bare Ir(111), band of the bend of CH bonded to two C and Co (mixed with the C-C stretch of CH bonded to two C and Co; the highest in wavenumber of 6 such; 2 modes per cell) at the reacting site after the step CoCp(CO)2 → Co(C5H5)(CO)* + CO*, 1.0 nm² cell / r2SCAN+rVV10 (remark: such values missed their lab check in r2SCAN+rVV10; the product may have lower forms) / harmonic vibrational frequency (intensity-weighted average) 1440 cm⁻¹ / harmonic wavenumber with deuterium substituted for hydrogen 1324 cm⁻¹